Q: What does r2SCAN+rVV10 give for Y₈PdTe₄Se₃ in R3̄m?
A: The energy of formation is -1.67 eV per atom.

Q: What does DFT-r2SCAN give for Au₁₃Ga₂ in P1̄?
A: The energy of formation is -0.03 eV per atom.

Q: What does DFT-r2SCAN give for Zr₂Pd₃Ag in P4mm?
A: The energy of formation is -0.65 eV per atom.

Task: estimate the DFT-r2SCAN result for Hf4AlC2Bi in P-6m2.
Answer: energy of formation -0.70 eV per atom

Q: What does DFT-r2SCAN give for Hf₂Pt₉Bi in P4/mmm?
A: The energy of formation is -0.76 eV per atom.

Q: What does DFT-r2SCAN give for Na₂CeSbS₄ in P2/m?
A: The energy of formation is -1.42 eV per atom.

Task: estimate the r2SCAN+rVV10 result for Na2Ca3PaSe6 in C2/m.
Answer: energy of formation -1.95 eV per atom

Task: estimate the DFT-r2SCAN result for KGd2AgS4 in Cmcm.
Answer: energy of formation -1.83 eV per atom

Task: estimate the DFT-r2SCAN result for La₃FeSiS₇ in P6₃.
Answer: energy of formation -1.83 eV per atom

Task: estimate the r2SCAN+U result for BiCrPaO5 in C2/c.
Answer: energy of formation -2.43 eV per atom

Q: What does r2SCAN+rVV10 give for CaYbPBr in R3m?
A: The energy of formation is -1.79 eV per atom.

Task: estimate the DFT-r2SCAN result for Cr₃Mn₂N in P4₁.
Answer: energy of formation -0.15 eV per atom

Task: estimate the r2SCAN+rVV10 result for CeCmBr₆ in Amm2.
Answer: energy of formation -2.12 eV per atom

Task: estimate the DFT-r2SCAN result for CaPd₃Bi₃ in C2/m.
Answer: energy of formation -0.44 eV per atom

Task: estimate the DFT-r2SCAN result for HfMo₃Fe₈ in P3m1.
Answer: energy of formation 0.06 eV per atom

Task: estimate the DFT-r2SCAN result for Ca₂MgScS₄ in P2/m.
Answer: energy of formation -2.12 eV per atom

Q: What does DFT-r2SCAN give for PrGdCu₂O₂Se₂ in P4mm?
A: The energy of formation is -2.13 eV per atom.

Q: What does r2SCAN+U give for NaLiCe₂Br₈ in P2/m?
A: The energy of formation is -2.04 eV per atom.

Task: estimate the r2SCAN+rVV10 result for Sr4N2Cl in R-3m.
Answer: energy of formation -1.31 eV per atom

Task: estimate the r2SCAN+rVV10 result for K₃InPa₂Te₆ in C2/m.
Answer: energy of formation -1.08 eV per atom

Q: What does r2SCAN+rVV10 give for La₂AgAs in Cmcm?
A: The energy of formation is -0.92 eV per atom.

Q: What does DFT-r2SCAN give for VMo₂Rh₉ in P4/mmm?
A: The energy of formation is -0.27 eV per atom.

Q: What does DFT-r2SCAN give for ScPd₆Si₄ in P6̄m2?
A: The energy of formation is -0.76 eV per atom.

Task: estimate the DFT-r2SCAN result for CrPd₄PtP in P4/mmm.
Answer: energy of formation -0.41 eV per atom